Calculated properties

r²SCAN+U+rVV10 predicts that MnAlBr5 [C2/c] has an energy above the convex hull of 68 meV per atom and a mass per unit volume of 3.69 g cm⁻³.